loss of one H atom from adsorbed CH3NH2 to the Al/Ru-terminated RuAl(110) surface, leaving CH2NH2* and H* by optB88-vdW//rev-vdW-DF2 (remark: not checked against measurements) -> reaction energy E_rxn, non-interacting separate adsorbates -0.08 eV
clean Al(100) surface after uptake of 18.9 N atoms/nm², 1.27 nm² cell by rev-vdW-DF2//r2SCAN+rVV10 (remark: a rebuilt layer, which a real surface needn't reach; r2SCAN+rVV10 missed its lab check on level shifts) -> work function 3.44 eV, ΔΦ relative to the unmodified surface -1.00 eV
TiO2 model cluster Ti(OH)3-OTi(OH)3 at the second intermediate of its titanium–oxygen bond cleavage by H3PO4 in aqueous medium, 1 further explicit water, etchant at 1 mol/L, a path on which the metal first binds the new group; at this point: with the bond whole and a new group other than water on the metal by ωB97M-V/SMD//B3LYP-D4 -> Wiberg bond index (WBI) for the Ti-O bond to the departing group 0.49, IAO atomic charge at the Ti centre 1.43 e, IAO charge q(O) of the leaving atom -0.80 e
Na_Ta in a-Ta39Al14N47, mean over sites by PBEsol on r2SCAN geometries (remark: not checked against measurements; a learned potential made the glass) -> E_sub with μ_Na and μ_Ta set to the bulk elements 1.74 eV
gas-phase dissociative electron attachment e⁻ + VCpF → VF + Cp⁻ by B2GP-PLYP-D3(BJ)//ωB97X-D3(BJ) (remark: not checked against measurements) -> thermochemical onset at 0 K 2.82 eV
reaction N2H4* → 2 NH2* on Rh(211) precovered with 1.7 hfac per nm², 1.78 nm² cell, hfac: hexafluoroacetylacetonate by rev-vdW-DF2 (remark: not checked against measurements; the layer rearranges into a higher form than its reference, and a lower one may exist; the layer has a lower arrangement that the search missed; the search may have missed a lower arrangement of the layer) -> reaction energy E_rxn, non-interacting separate adsorbates -1.66 eV
Ni (nickel) (Fm-3m), suspended (111)-oriented film, 0.8 nm in thickness,, 4 atomic layers by PBEsol -> Fermi-level DOS per atom 1.83 states/(eV atom)
the fourth intermediate in the aqueous cleavage of the Si-O bond of SiF3-OAl(OH)2(H2O) (a cluster model of a silicate of Al) by F⁻, 3 further explicit waters, etchant at 1 mol/L, associative path; at this point: adduct by ωB97M-V/SMD//B3LYP-D4 -> Wiberg bond index (WBI) for the Si-O bond to the departing group 0.39, IAO atomic charge at the Si centre 1.98 e, IAO charge q(O) of the leaving atom -0.86 e
reaction Ir(MeCp)(chd)* → Ir(MeCp)* + chd* on Ir(211) precovered with 7.7 NH per nm², 1.82 nm² cell, chd: 1,3-cyclohexadiene by optB88-vdW//rev-vdW-DF2 (remark: the same calculation in rev-vdW-DF2 missed its lab check on clean surfaces' barriers; an adsorbate's ring lies on the surface, and has nearly left its metal; the barrier may be far too high, as the path may not begin at the reactant's lowest pose; a lower path may have been missed; DFT didn't follow the whole path) -> activation energy from the adsorbed reactant 1.87 eV
clean GaN(11-20), reaction PH3(g) → PH2* + H* (dissociative adsorption; PH2 goes to the Ga atom and H to the N atom) at two bonded surface atoms (bare Ga and bare N), 1.14 nm² cell by rev-vdW-DF2//r2SCAN+rVV10 (remark: r2SCAN+rVV10 missed its lab check on barriers) -> transition-state energy above the adsorbed reactants 1.12 eV, ΔE‡ relative to separated reactants 0.21 eV, activation barrier for the reverse reaction 1.70 eV
S-on-O substitution near the interface between an amorphous HfO2 overlayer and a WS2 monolayer, 3.0 Å into the amorphous HfO2 from interface 1, at a site bonded to 3 Hf by HSE06+D3(BJ) (remark: one site in one model) -> M_tot (spin) for charge state +4 0.00 μB, length of the shortest bond formed by the S atom, with O, charge state +4 1.560 Å, q_IAO(S), charge state +4 0.93 e
rock-salt PbSe (Fm-3m), Ru on Pb's site, with the pure elements as reservoirs by HSE06 (remark: a hybrid suits this metal reservoir poorly; not checked against measurements) -> formation energy (E_F = E_g/2) 2.04 eV, most stable charge state with the Fermi level at midgap 1 e, formation energy (charge +1, Fermi level at VBM) 1.68 eV, formation energy (charge 0, Fermi level at VBM) 2.09 eV
a-InGaZnO (In:Ga:Zn = 2:1:3), Zn atom (bonded to 4 O; 3.53 Å from the defect) (the higher in shift of 2 such) at an O vacancy (charge 0; the missing O was bonded to 3 In; nearest metals In at 1.9 Å, In at 2.0 Å, In at 2.6 Å, Ga at 2.7 Å and Ga at 3.2 Å) by r²SCAN (remark: not checked against measurements; a learned potential made the glass; with the core hole its sign may differ) -> ΔE_B(Zn 1s, initial state) with respect to the pristine-film Zn average 0.27 eV, ΔE_B(Zn 1s, initial state) with respect to the same site in the defect-free cell 0.07 eV
Ru occupying the Ni sublattice at the Σ9 (221)[1-10] symmetric tilt boundary of CsCl-structured NiAl, 1.35 solute atoms per nm² by LAK + Landauer transport (remark: the same calculation in r2SCAN missed its lab check on pure metals' clean boundaries; a lower structure may exist; the solute hardly binds there; the solute's site lies off the boundary plane; may not be converged) -> Δγ_GB (specific resistance change from the clean GB) -0.030 fΩ m², AR 1.15 fΩ m², mean reflection coefficient for electrons 54.9 %, area-normalized Landauer conductance 0.4778 ×10¹⁵ S/m²
interstitial hydrogen in amorphous indium tungsten oxide (In:W = 14:1), mean over samples by r2SCAN + transition-state theory (remark: a learned potential made the glass; the activation energy is too high, to judge by measurements on In-Ga-Zn oxides) -> log10 of the defect diffusion coefficient in cm²/s at 100 °C, with the Fermi level at the CBM and trapping at charge -1 -18.2, log10 of the defect diffusion coefficient in cm²/s at 200 °C, with the Fermi level at the CBM and trapping at charge -1 -14.8, log10 of the defect diffusion coefficient in cm²/s at 300 °C, with the Fermi level at the CBM and trapping at charge -1 -12.5, log10 of the defect diffusion coefficient in cm²/s at 400 °C, with the Fermi level at the CBM and trapping at charge -1 -10.9
amorphous In-Ga oxide (In:Ga = 1:1), O atom (bonded to 4 In at 2.11 to 2.35 Å), defect-free, quenched sample 7 by LAK on r2SCAN geometries (remark: such values missed their lab check; a learned potential made the glass) -> ¹⁷O quadrupole coupling constant (C_Q) 1.41 MHz